DFT results

Calculations on the (100) surface of Fe₇Si (space group I4/mmm) (d_slab = 9.8 Å) with PET-OMat-S (machine-learned potential) yield a surface energy γ of 2.37 J/m².

With PET-OMat-S (machine-learned potential), we obtain for the (010) surface of In₃GaNAs₃ (space group Cm) (d_slab = 10.1 Å) a surface energy γ of 0.35 J/m².

Calculations on the (001) surface of Ga₂Al (space group P4/mmm) (d_slab = 18.4 Å) with PET-MAD-S 1.6 (machine-learned potential) yield a surface energy γ of 0.71 J/m².

With HSE06 hybrid DFT, we obtain for the (100) surface of VAlO₃ (space group P2₁/m) (d_slab = 9.8 Å) (remark: not the ground state) a surface energy γ of 1.53 J/m².

Calculations on the (100) surface of Sr₈Ag (space group I4/mmm) (d_slab = 6.8 Å) with TM (remark: doubtful: it includes the strain energy of another functional's geometry) yield a surface energy γ of 0.42 J/m².

With HSE06 hybrid DFT, we obtain for the (100) surface of SrSn₂Te₃ (space group Immm) (d_slab = 9.1 Å) a surface energy γ of 0.23 J/m².

With MACE-MPA-0 (machine-learned potential), we obtain for the (100) surface of LiNbWO6 (space group P-421m) (7.0 Å film) a surface energy γ of 0.70 J/m².

With r2SCAN meta-GGA, we obtain for the (101) surface of MgTaN₂ (space group I4₁/amd) (d_slab = 11.5 Å) a surface energy γ of 2.49 J/m².

With PET-MAD-S 1.6+D3(BJ) (machine-learned potential), we obtain for the (110) surface of cubic magnesium germanide (d_slab = 13.5 Å) a surface energy γ of 1.10 J/m².

Calculations on the (100) surface of UIr₂Si₂ (space group P4/nmm) (d_slab = 6.1 Å) with HSE06 hybrid DFT (remark: not the ground state; doubtful: it includes the strain energy of another functional's geometry) yield a surface energy γ of 2.08 J/m².

With r2SCAN meta-GGA, we obtain for the (010) surface of TiTaNi₂Si₂ (space group Amm2) (d_slab = 5.9 Å) a surface energy γ of 2.20 J/m².

Calculations on the (100) surface of ScRuNiSi2 (space group I-4m2) (11.5 Å film) with HSE06 hybrid DFT (remark: doubtful: it includes the strain energy of another functional's geometry) yield a surface energy γ of 2.27 J/m².

Calculations on the (112̄0) surface of SrTiF₆ (strontium hexafluorotitanate) (space group R3̄m) (d_slab = 7.2 Å) with PET-MAD-S 1.6+D3(BJ) (machine-learned potential) yield a surface energy γ of 0.27 J/m².

With r2SCAN meta-GGA, we obtain for the (010) surface of Mg₃PdAu (space group Cmcm) (d_slab = 7.9 Å) a surface energy γ of 0.73 J/m².

With DFT (PBEsol), we obtain for the (100) surface of MnFe₇ (space group I4/mmm) (d_slab = 7.9 Å) a surface energy γ of 2.98 J/m².

Calculations on the (001) surface of Ti₅Se₄ (space group I4/m) (d_slab = 6.9 Å) with BEEF-vdW (remark: doubtful: it includes the strain energy of another functional's geometry) yield a surface energy γ of 1.29 J/m².